WCl3 + F⁻ channel of DEA to gaseous WFCl3 by B2GP-PLYP-D3(BJ)//ωB97X-D3(BJ) (remark: not checked against measurements) → thermochemical reaction threshold ΔE(0 K) 1.75 eV
Mo(CO)3 + Br⁻ channel of DEA to gaseous MoBr(CO)3 by r2SCAN-D4//ωB97X-D3(BJ) (remark: not checked against measurements) → thermochemical reaction threshold ΔE(0 K) -0.21 eV
reaction ZnFCl(g) + e⁻ → ZnCl⁻(g) + F(g) by PBE0-D3(BJ)//ωB97X-D3(BJ) (remark: not checked against measurements) → thermochemical reaction threshold ΔE(0 K) 2.93 eV
POI + I⁻ channel of DEA to gaseous POI2 by B2GP-PLYP-D3(BJ)//ωB97X-D3(BJ) (remark: not checked against measurements) → thermochemical reaction threshold ΔE(0 K) -2.29 eV
gas-phase dissociative ionization e⁻ + tBu-amd → CH3CNC(CH3)3 + NtBu⁺ (rearranged) + 2 e⁻, parent molecule: the neutral radical of the N,N'-di-tert-butylacetamidinato ligand by B2GP-PLYP-D3(BJ)//ωB97X-D3(BJ) (remark: not checked against measurements) → thermochemical reaction threshold ΔE(0 K) 8.97 eV
gas-phase dissociative ionization e⁻ + SiCl2(NMe2) → SiCl2 + NMe2⁺ + 2 e⁻ by B2GP-PLYP-D3(BJ)//ωB97X-D3(BJ) (remark: not checked against measurements; a ground state's spin is unsure; the ion is taken intact, though it has a lower isomer) → thermochemical reaction threshold ΔE(0 K) 11.15 eV
gas-phase dissociative ionization e⁻ + Ru(C2Me2)(CO)3 → Ru(CO)3 + MeC≡CMe⁺ + 2 e⁻, C2Me2: 2-butyne by B2GP-PLYP-D3(BJ)//ωB97X-D3(BJ) (remark: not checked against measurements) → thermochemical reaction threshold ΔE(0 K) 11.37 eV
the gas-phase dissociative ionization e⁻ + Rh(CO)(N2) → Rh(N2)⁺ + CO + 2 e⁻ by B2GP-PLYP-D3(BJ)//ωB97X-D3(BJ) (remark: not checked against measurements) → thermochemical reaction threshold ΔE(0 K) 9.67 eV
RhBr2 + Br⁻ channel of DEA to gaseous RhBr3 by r2SCAN-D4//ωB97X-D3(BJ) (remark: not checked against measurements; a ground state's spin is unsure) → thermochemical reaction threshold ΔE(0 K) -1.33 eV
gas-phase ion-pair formation e⁻ + InMe(OH)2 → InMe(OH)⁺ + OH⁻ + e⁻ by r2SCAN-D4//ωB97X-D3(BJ) (remark: not checked against measurements) → thermochemical reaction threshold ΔE(0 K) 8.71 eV
gas-phase dissociative electron attachment e⁻ + SiCl2(SMe) → SiCl(SMe) + Cl⁻ by PBE0-D3(BJ)//ωB97X-D3(BJ) (remark: not checked against measurements) → thermochemical reaction threshold ΔE(0 K) -0.55 eV
gas-phase dissociative ionization e⁻ + Ag(CNMe) → Ag + CNMe⁺ + 2 e⁻, CNMe: methyl isocyanide by CCSD(T)//ωB97X-D3(BJ) (remark: not checked against measurements) → thermochemical reaction threshold ΔE(0 K) 11.55 eV